Ni replacing Co in tetragonal CoPdP (space group P4/nmm) (1 in 8) was studied in DFT-PBEsol, where its DOS within ~0.4 eV of E_F equals 0.343 states/eV per atom.
A (1 1 0) slab of orthorhombic Rb2Co2NiS4 (space group Fmmm) (7.3 Å film) was studied in HSE12s, where its theoretical band gap equals 1.2 eV.